With BEEF-vdW, we obtain for Ta2W3CrN6 in C2/m, #12 a density of states within about 0.4 eV of the Fermi level of 0.435 states/eV per atom.
Calculations on TiZr3S4Se4 in P3m1 with rVV10 yield a density of states within about 0.4 eV of the Fermi level of 0.449 states/eV per atom, a shear modulus (Hill average) of 14.99 GPa, a Young's modulus (Hill average) of 39.94 GPa, an elastic constant C11 of 118.4 GPa, an elastic constant C12 of 47.86 GPa and an elastic constant C13 of 16.14 GPa.
With r²SCAN+D3(BJ), we obtain for VMo3S7Se in P3m1, #156 (fixed NbMo3S7Se cell) a density of states within about 0.4 eV of the Fermi level of 0.117 states/eV per atom, a spin polarisation near the Fermi level of -36.02 %, a shear modulus (Hill average) of 35.34 GPa, a Young's modulus (Hill average) of 85.58 GPa, an elastic constant C11 of 195.2 GPa and an elastic constant C12 of 49.65 GPa.
Calculations on Ba2CuFeO3S in P4/nmm, #129 (-3.6% biaxial (100) strain at constant perpendicular cell length) with r2SCAN yield a density of states within about 0.4 eV of the Fermi level of 0.140 states/eV per atom, a spin polarisation near the Fermi level of -47.44 %, a largest spin moment on one atom of 3.946 μB, an energy relative to the unstrained cell of 30.64 meV/atom and a mean in-plane stress, positive in tension of -8.647 GPa.